Calculated properties

PET-MAD-S 1.6 (machine-learned potential) gives the potassium cadmium mercury antimonide K2CdHgSb2 (P-6m2) a C44 of 11.70 GPa, a Poisson's ratio (Voigt–Reuss–Hill average) of 0.214, a longitudinal sound speed in the polycrystalline material of 3.050 km s⁻¹, an aggregate shear-wave velocity VS of 1.839 km s⁻¹ and an elastic Debye temperature θD of 186.3 K. PBEsol predicts that Sn8SSe3Te4 (R-3m) has a C44 of 50.18 GPa, a Poisson's ratio (Voigt–Reuss–Hill average) of 0.262, a longitudinal sound speed in the polycrystalline material of 3.829 km s⁻¹, an aggregate shear-wave velocity VS of 2.176 km s⁻¹ and an elastic Debye temperature θD of 237.1 K. SevenNet-l3i5 (machine-learned potential) predicts that the Ir-Cu compound Ir5Cu (P4/mmm) has a C44 of 139.0 GPa, a Poisson's ratio (Voigt–Reuss–Hill average) of 0.349, a longitudinal sound speed in the polycrystalline material of 4.670 km s⁻¹, an aggregate shear-wave velocity VS of 2.247 km s⁻¹ and an elastic Debye temperature θD of 311.6 K. PET-MAD-S 1.6 (machine-learned potential) gives the Y-Hf-Ru-Ag compound YHfRuAg (P4mm) a C44 of 44.61 GPa, a Poisson's ratio (Voigt–Reuss–Hill average) of 0.285, a longitudinal sound speed in the polycrystalline material of 4.101 km s⁻¹, an aggregate shear-wave velocity VS of 2.248 km s⁻¹ and an elastic Debye temperature θD of 274.5 K. PBEsol predicts that Hg5MgS4Te2 (P3m1) has a C44 of 12.08 GPa, a Poisson's ratio (Voigt–Reuss–Hill average) of 0.373, a longitudinal sound speed in the polycrystalline material of 3.136 km s⁻¹, an aggregate shear-wave velocity VS of 1.413 km s⁻¹ and an elastic Debye temperature θD of 156.8 K. PET-OMat-S+D3(BJ) (machine-learned potential) predicts that Cd3Hg2SeTe4 (I-4m2) has a C44 of 17.10 GPa, a Poisson's ratio (Voigt–Reuss–Hill average) of 0.368, a longitudinal sound speed in the polycrystalline material of 2.930 km s⁻¹, an aggregate shear-wave velocity VS of 1.338 km s⁻¹ and an elastic Debye temperature θD of 139.0 K. PET-OMat-S (machine-learned potential) predicts that Ti2W3CN4 (P3m1) has a C44 of 166.4 GPa, a Poisson's ratio (Voigt–Reuss–Hill average) of 0.237, a longitudinal sound speed in the polycrystalline material of 7.097 km s⁻¹, an aggregate shear-wave velocity VS of 4.169 km s⁻¹ and an elastic Debye temperature θD of 634.3 K. PET-MAD-S 1.6 (machine-learned potential) predicts that the cesium sodium indium silicide CsNaIn2Si2 (P4mm) has a C44 of 9.06 GPa, a Poisson's ratio (Voigt–Reuss–Hill average) of 0.280, a longitudinal sound speed in the polycrystalline material of 2.995 km s⁻¹, an aggregate shear-wave velocity VS of 1.655 km s⁻¹ and an elastic Debye temperature θD of 175.3 K.